Calculated properties

formula; space group; functional; result
Hf(SO4)2; Pnma; r²SCAN; mean electron mass 1.60 electron masses
AgMg3Ca2; P63/mmc, #194; r²SCAN; "interband ε2 (0.5 eV) 88; interband ε2 (0.75 eV) 41; interband ε2 (1 eV) 34; interband ε2 (1.25 eV) 23; interband ε2 (1.5 eV) 16; interband ε2 (2 eV) 6.3"